Computed values

AgGaSeS (I2$_{1}$2$_{1}$2$_{1}$, no. 24), -2% biaxial strain parallel to (001) by r²SCAN => maximum distance from S to its first-shell neighbors 2.516 Å, strain component in the direction normal to (001) 2.904 %